Mg2SSe (R3m), (11-20) surface, 4.1 Å film by r²SCAN => calculated VBM–CBM gap 3.81 eV
zinc blende aluminum phosphide, point defect V_Al (q = 0), phosphorus-rich, 32 atoms/cell by GGA-PBEsol => defect formation energy 4.05 eV
Bi2Ge2SeTe4 (Cm, no. 8) by PET-OMat-S (machine-learned potential) => ΔEf -0.13 eV/atom
TaMoC2 (P-6m2), neutral Ta vacancy, 36-atom cell by r²SCAN => mean outward NN displacement Δr around the defect 0.110 Å, greatest distance moved by any host atom 0.128 Å
LiAl3 (I4/mmm), (100) surface, 12.1 Å film by GGA-PBE => E_surf 0.90 J m-2
titanium dioxide (TiO2) (Imma, no. 74), +3% biaxial strain in the (100) plane by GGA-PBEsol => cell length a 3.675 Å, lattice parameter b 3.886 Å, c lattice constant 9.839 Å
CoFe (Cmmm), (100) surface, 9.9 Å film by GGA-PBE => E_surf 2.55 J m-2
ZrO2 (P42/nmc), (100) surface, 5.4 Å film by PET-MAD-S 1.6 (machine-learned potential) => E_surf 1.91 J m-2; vs measured: ZrO2 (tetragonal, P42/nmc): mean surface energy = 0.9 J/m² (nanostructure, surface enthalpy, nanocrystalline samples, area from XRD crystallite size, oxide melt solution calorimetry)
AlCoCuTi(110) slab (P4mm, no. 99), d_slab = 4.0 Å by RPBE => E_surf 1.65 J m-2
ordered YSc0.5In0.5N2(010) slab (C2/m, no. 12), d_slab = 6.7 Å by GGA-PBEsol => E_surf 2.08 J m-2
Ga2SeS (P3m1), sheet, 3 layers by HSE06@PBE => calculated VBM–CBM gap 2.12 eV
β-silicon nitride(0001) slab, d_slab = 4.4 Å by GGA-PBE => ionization potential 5.94 eV